Computed values

- CdHgAsBr (space group Pmc2$_{1}$, no. 26): hybrid DFT (HSE06) calculated band gap 2.04 eV
- Cd$_{2}$AsI (space group Pmn2$_{1}$, no. 31): r2SCAN+rVV10 shear modulus 8 GPa, Young's modulus 21 GPa
- W$_{3}$TaSi$_{8}$ (space group P4/mmm, no. 123): Meep, on r2SCAN wire-grid extinction ratio at 365 nm 51.7 dB, wire-grid transmittance at 365 nm 56 %
- Ni$_{2}$CoSb$_{3}$ (space group R-3c, no. 167): DFT (LDA) volume 16.1 Å³/atom
- Be$_{4}$ZnTe$_{5}$ (space group R3m, no. 160), pair: Be Zn: a learned potential cost of the cheapest exchange of two atoms by a learned potential, in cells that it relaxed and DFT didn't -0.21 eV, height of the lowest other order in the smallest cells, or in any if it lies clearly below the crystal, by a learned potential, in cells that it relaxed and DFT didn't -13 meV per atom
- HfAl$_{2}$Te$_{4}$ (space group P6$_{3}$/mmc, no. 194): r2SCAN+rVV10 magnetic moment 0.00 μB/atom
- CsSiAsTe (space group P-43m): hybrid DFT (HSE06) calculated least direct gap 2.44 eV
- pyrite platinum pernitride, (3 0 2) face: DFT (r2SCAN) (remark: perhaps lowered by a distortion) surface energy 2.44 J/m2
- In$_{2}$ZnGeN$_{4}$ (space group I-4, no. 82): r2SCAN+rVV10, quasi-harmonic to first order mean linear thermal expansion at 300 K by r2SCAN 4.1 10⁻⁶/K, mean linear thermal expansion from 300 to 1000 K by r2SCAN 5.5 10⁻⁶/K, mean Grüneisen parameter at 300 K by r2SCAN 0.85, thermal pressure coefficient at 300 K by r2SCAN 1.97 MPa/K
- FeTi$_{4}$Ge$_{2}$TaO$_{16}$ (space group C2/m, no. 12): r2SCAN+U shear modulus 122 GPa, Young's modulus 311 GPa
- Ge$_{2}$AsP (space group P6$_{3}$mc, no. 186): r2SCAN+rVV10 formation energy -0.01 eV/atom
- SnZrCa$_{2}$N$_{4}$ (space group R-3m, no. 166), (01-18) face: r2SCAN+rVV10 ionization potential 3.74 eV